First-principles data

r2SCAN run on glassy InGaZnO₄, In atom (neighbours O at 2.06, 2.10, 2.10, 2.28 and 2.36 Å; nearest metal Ga at 2.96 Å; 2.15 Å from the defect) at an O vacancy (charge +1; the missing O was bonded to 2 In and 1 Ga; nearest metals Ga at 1.9 Å, In at 2.1 Å, In at 3.0 Å, Ga at 3.7 Å and Ga at 3.7 Å) (remark: not checked against measurements; a learned potential made the glass; it may ionize in a larger cell; this method's Ga and In couplings were 30 to 70% too small in two measured radicals; the isotropic part lacks core polarization; this form is never the stable one in HSE06) finished: isotropic ¹¹⁵In hyperfine coupling = 625 MHz, principal ¹¹⁵In hyperfine value (smallest in size) = 592 MHz, principal ¹¹⁵In hyperfine value (middle in size) = 598 MHz, principal ¹¹⁵In hyperfine value (largest in size) = 685 MHz